{"compound": "(0001) surface of wurtzite CoO bearing 5.7 bridging OH groups per square nanometre, representing cobalt native oxide", "system": "reaction [C4H9S]* + HfCl4 → Cl* + [C4H9S]HfCl3 at a full inhibitor layer of butanethiol (bound by BuSH + OH* → C4H9S* + H2O; 5.7 per nm²), 1.40 nm² surface unit cell", "method": "r2SCAN+rVV10", "remark": "not checked against measurements; from a constrained structure, not a true saddle", "transition-state energy (relative to the separated reactants) [eV]": 2.53, "activation barrier (from the adsorbed state) [eV]": 2.85}
{"compound": "cassiterite (SnO2)", "system": "interstitial Mo atom", "method": "DD-RSH-CAM", "remark": "the guest may have taken a host atom's site; this charge state isn't settled", "distance from the Mo atom to its nearest neighbour, O (charge +6) [Å]": 1.73, "distance from the Mo atom to its nearest neighbour, O (charge +5) [Å]": 1.82, "distance from the Mo atom to its nearest neighbour, O (charge +4) [Å]": 1.87}